Calculated properties

compound; system; method; remark; result
amorphous InZnO_x (In/Zn = 1/5); "In atom (bonded to 5 O; 2.91 Å from the defect) at interstitial H (charge +1; as a hydroxyl; nearest metals Zn at 2.3 Å, Zn at 2.4 Å, In at 2.5 Å, In at 2.7 Å and Zn at 2.9 Å)"; r²SCAN; "such values missed their lab check, which had only other elements; a learned potential made the glass"; "quadrupole coupling C_Q of ¹¹⁵In 282 MHz; field-gradient asymmetry η 0.62"
amorphous phase of In-Ga-Zn-O with 2:1:2 cation stoichiometry; In atom (bonded to 6 O at 2.04 to 2.30 Å), melt-quench model no. 5, without defects; r²SCAN with semicore states; "such values missed their lab check, which had only other elements; a learned potential made the glass"; quadrupole coupling C_Q of ¹¹⁵In -145 MHz
amorphous InZnO_x (In/Zn = 1/1); In atom (bonded to 6 O at 2.09 to 2.27 Å), melt-quench model no. 7, without defects; LAK on r²SCAN geometries; "such values missed their lab check, which had only other elements; a learned potential made the glass"; quadrupole coupling C_Q of ¹¹⁵In 161 MHz
amorphous InZnO_x (In/Zn = 2/1); "In atom (bonded to 6 O; 3.32 Å from the defect) at interstitial H (charge -1; as H on metal; nearest metals Zn at 1.6 Å, Zn at 1.8 Å, Zn at 2.9 Å, In at 2.9 Å and In at 3.1 Å)"; r²SCAN; "such values missed their lab check, which had only other elements; a learned potential made the glass; usually not the lowest form at this charge"; "quadrupole coupling C_Q of ¹¹⁵In -187 MHz; field-gradient asymmetry η 0.85"
amorphous phase of In-Ga-Zn-O with 4:1:1 cation stoichiometry; "In atom (neighbours O at 2.09, 2.13, 2.14 and 2.19 Å; H at 1.95 Å; nearest metal In at 3.15 Å; 1.95 Å from the defect) at an O vacancy holding two H (charge +2; as one H on metal and a hydroxyl; the missing O was bonded to 3 In and 1 Zn; nearest metals In at 2.1 Å, In at 2.3 Å, Zn at 2.3 Å, In at 2.6 Å and Ga at 3.3 Å)"; LAK on r²SCAN geometries; "such values missed their lab check, which had only other elements; a learned potential made the glass"; "quadrupole coupling C_Q of ¹¹⁵In 281 MHz; field-gradient asymmetry η 0.42"
amorphous InZnO_x (In/Zn = 5/1); "In atom (neighbours O at 2.07, 2.14, 2.16 and 2.33 Å; H at 1.81 Å; nearest metal Zn at 3.30 Å; 1.81 Å from the defect) at an O vacancy holding two H (charge +2; as one H on metal and a hydroxyl; the missing O was bonded to 3 In; nearest metals In at 1.9 Å, In at 2.2 Å, In at 2.7 Å, In at 3.1 Å and In at 3.3 Å)"; HSE06 on r²SCAN geometries; "such values missed their lab check, which had only other elements; a learned potential made the glass"; "quadrupole coupling C_Q of ¹¹⁵In 161 MHz; field-gradient asymmetry η 0.20"
amorphous InZnO_x (In/Zn = 1/2); "In atom (with a share of the trapped electrons; neighbours O at 2.11, 2.17, 2.20 and 2.20 Å; nearest metal Zn at 3.02 Å; 2.08 Å from the defect) at an O vacancy (charge 0; the missing O was bonded to 2 In and 2 Zn; nearest metals Zn at 1.7 Å, In at 2.1 Å, In at 2.1 Å, Zn at 2.7 Å and Zn at 3.3 Å)"; LAK on r²SCAN geometries; "such values missed their lab check, which had only other elements; a learned potential made the glass; it may ionize in a larger cell"; "quadrupole coupling C_Q of ¹¹⁵In 225 MHz; field-gradient asymmetry η 0.68"
amorphous In-Ga oxide (In:Ga = 3:1); "In atom (bonded to 6 O; 3.50 Å from the defect) at an O vacancy holding two H (charge +2; as one H on metal and a hydroxyl; the missing O was bonded to 2 In and 2 Ga; nearest metals Ga at 1.8 Å, In at 2.4 Å, Ga at 2.4 Å, In at 2.4 Å and Ga at 3.4 Å)"; LAK on r²SCAN geometries; "such values missed their lab check, which had only other elements; a learned potential made the glass"; quadrupole coupling C_Q of ¹¹⁵In 100 MHz
amorphous phase of In-Ga-Zn-O with 5:1:6 cation stoichiometry; In atom (bonded to 5 O at 2.01 to 2.22 Å), melt-quench model no. 5, without defects; r²SCAN with semicore states; "such values missed their lab check, which had only other elements; a learned potential made the glass"; quadrupole coupling C_Q of ¹¹⁵In 234 MHz
amorphous In-Ga-Zn oxide (In:Ga:Zn = 3:1:1); "In atom (bonded to 6 O; 3.91 Å from the defect) at an O vacancy (charge +2; the missing O was bonded to 1 In and 2 Ga; nearest metals Ga at 2.1 Å, Ga at 2.2 Å, In at 2.8 Å, In at 3.4 Å and In at 3.5 Å)"; LAK on r²SCAN geometries; "such values missed their lab check, which had only other elements; a learned potential made the glass"; quadrupole coupling C_Q of ¹¹⁵In -186 MHz
amorphous phase of In-Ga-Zn-O with 10:1:1 cation stoichiometry; "In atom (neighbours O at 2.08, 2.10, 2.17, 2.18, 2.26 and 2.27 Å; nearest metal Zn at 3.01 Å; 2.6 Å from the defect) at interstitial H (charge +1; as a hydroxyl; nearest metals In at 2.6 Å, In at 2.6 Å, Zn at 2.7 Å, In at 2.8 Å and In at 3.3 Å)"; HSE06 on r²SCAN geometries; "such values missed their lab check, which had only other elements; a learned potential made the glass"; "quadrupole coupling C_Q of ¹¹⁵In -216 MHz; field-gradient asymmetry η 0.43"
amorphous InGaO_x (In/Ga = 1/2); "In atom (with a share of the trapped electrons; neighbours O at 2.08, 2.12 and 2.17 Å; nearest metal Ga at 2.51 Å; 5.37 Å from the defect) at an O vacancy holding one H (charge -1; as H on metal; the missing O was bonded to 3 Ga; nearest metals Ga at 1.6 Å, Ga at 2.1 Å, Ga at 2.9 Å, In at 3.1 Å and In at 3.4 Å)"; HSE06 on r²SCAN geometries; "such values missed their lab check, which had only other elements; a learned potential made the glass; metals trap two of the electrons, and in HSE06 such forms are almost never as stable as charge +1; includes a lasting rearrangement of the glass"; "quadrupole coupling C_Q of ¹¹⁵In -434 MHz; field-gradient asymmetry η 0.61"
amorphous InGaZnO4 cooled from the melt at 3 K/ps; "In atom (bonded to 4 O; to 5 O without the defect; 2.29 Å from the defect) at an O vacancy (charge 0; the missing O was bonded to 2 In and 1 Ga; nearest metals In at 1.4 Å, In at 2.3 Å, Ga at 2.4 Å, In at 3.1 Å and Zn at 3.2 Å)"; HSE06 on r²SCAN geometries; "such values missed their lab check, which had only other elements; a learned potential made the glass"; quadrupole coupling C_Q of ¹¹⁵In -192 MHz
amorphous In2O3; In atom (bonded to 5 O at 2.09 to 2.23 Å) (the lower in coupling of 2 such), defect-free, quenched sample 7; LAK on r²SCAN geometries; "such values missed their lab check, which had only other elements; a learned potential made the glass"; quadrupole coupling C_Q of ¹¹⁵In -168 MHz
amorphous InGaO_x (In/Ga = 2/1); In atom (bonded to 5 O at 2.03 to 2.18 Å), melt-quench model no. 5, without defects; LAK on r²SCAN geometries; "such values missed their lab check, which had only other elements; a learned potential made the glass"; quadrupole coupling C_Q of ¹¹⁵In -167 MHz
amorphous phase of In-Ga-Zn-O with 3:2:1 cation stoichiometry; "In atom (bonded to 4 O; to 5 O without the defect; 2.20 Å from the defect) at an O vacancy (charge +2; the missing O was bonded to 1 In, 1 Ga and 2 Zn; nearest metals In at 2.2 Å, Zn at 2.3 Å, Ga at 2.5 Å, Zn at 2.6 Å and In at 3.6 Å)"; r²SCAN; "such values missed their lab check, which had only other elements; a learned potential made the glass; includes a lasting rearrangement of the glass; the sign means little, as η is near 1"; "quadrupole coupling C_Q of ¹¹⁵In 185 MHz; field-gradient asymmetry η 0.94"